Task: estimate the rev-vdW-DF2 result for Ge₂BiSb₃Te₈ (space group Pm).
Answer: formation energy -0.13 eV per atom

Task: estimate the r²SCAN result for a hexagonal gadolinium chloride(0001) slab (6.1 Å film).
Answer: net spin moment 1.75 μ_B/atom